DFT results

At the HSE06 level, the (100) surface plane of IrRu3 in Pmmn (6.4 Å film) (remark: doubtful: it includes the strain energy of another functional's geometry) shows a surface energy of 2.92 J/m2.